Computed values

compound; symmetry; case; theory; remark; ΔE_f [eV]
Cd3HgZn4S8; #6; neutral cadmium vacancy (site 1 of 3), 32-atom simulation cell, with respect to the elemental phases; MS0; doubtful: it includes the strain energy of another functional's geometry; 3.83
W3Ti5Si8; Pmm2; neutral Ti vacancy (site 3 of 3), 32-atom cell, from the pure elements; DFT (r2SCAN); -; 2.67